DFT results

Cd6 Se1 Te5 (space group Cm) / hybrid DFT (HSE06) / mean interatomic distance between selenium and its 4 nearest neighbouring atoms 2.708 Å / mean interatomic distance between tellurium and its 4 nearest neighbouring atoms 2.834 Å
Be2 S2 Se3 Te1 Zn4 (space group C2) / DFT (r2SCAN) / mean interatomic distance between selenium and its 4 nearest neighbouring atoms 2.385 Å / mean interatomic distance between tellurium and its 4 nearest neighbouring atoms 2.563 Å
Cd1 Mg2 Se2 Te2 Zn1 (space group Pmm2) / DFT (r2SCAN) / mean interatomic distance between selenium and its 4 nearest neighbouring atoms 2.602 Å
Cd3 Mg1 S2 Se2 (space group Cmm2) / DFT (r2SCAN) / mean interatomic distance between selenium and its 4 nearest neighbouring atoms 2.621 Å
Mg4 S2 Se2 Te1 Zn1 (space group Cm) / DFT (r2SCAN) / mean interatomic distance between selenium and its 4 nearest neighbouring atoms 2.553 Å / mean interatomic distance between tellurium and its 4 nearest neighbouring atoms 2.748 Å
AgZn2AlSeS3 (space group Cm) / DFT (r2SCAN) / mean interatomic distance between selenium and its 4 nearest neighbouring atoms 2.481 Å / mean interatomic distance between sulfur and its 4 nearest neighbouring atoms 2.374 Å
Cu4Zn2Sn2Se7S (space group P1) / DFT (r2SCAN) / mean interatomic distance between selenium and its 4 nearest neighbouring atoms 2.470 Å
Ga1 Li1 S1 Se1 (space group I212121) / hybrid DFT (HSE06) / mean interatomic distance between selenium and its 4 nearest neighbouring atoms 2.468 Å
Sc4Te5Se (space group C2) / hybrid DFT (HSE06) / mean interatomic distance between selenium and its 4 nearest neighbouring atoms 2.751 Å / mean interatomic distance between tellurium and its 4 nearest neighbouring atoms 2.913 Å
Cd1 S1 Se2 Te3 Zn5 (space group Cm) / hybrid DFT (HSE06) / mean interatomic distance between selenium and its 4 nearest neighbouring atoms 2.526 Å / mean interatomic distance between tellurium and its 4 nearest neighbouring atoms 2.679 Å
Mg4 S4 Se1 Te1 Zn2 (space group Cm) / DFT (r2SCAN) / mean interatomic distance between selenium and its 4 nearest neighbouring atoms 2.533 Å / mean interatomic distance between tellurium and its 4 nearest neighbouring atoms 2.689 Å
Al1 Cu2 In1 S1 Se3 (space group P1) / hybrid DFT (HSE06) / mean interatomic distance between selenium and its 4 nearest neighbouring atoms 2.480 Å
Be1 Se2 Zn1 (space group Cm) / DFT (r2SCAN) / mean interatomic distance between selenium and its 4 nearest neighbouring atoms 2.347 Å
Se1 Te3 Zn4 (space group Cm) / DFT (PBEsol) / mean interatomic distance between selenium and its 4 nearest neighbouring atoms 2.492 Å / mean interatomic distance between tellurium and its 4 nearest neighbouring atoms 2.638 Å
Ag1 Cd1 Cu1 Ge1 S2 Se2 (space group C2) / DFT (r2SCAN) / mean interatomic distance between selenium and its 4 nearest neighbouring atoms 2.527 Å / mean interatomic distance between sulfur and its 4 nearest neighbouring atoms 2.413 Å
Be1 S1 Se1 Te1 Zn2 (space group C2) / DFT (r2SCAN) / mean interatomic distance between selenium and its 4 nearest neighbouring atoms 2.400 Å / mean interatomic distance between tellurium and its 4 nearest neighbouring atoms 2.546 Å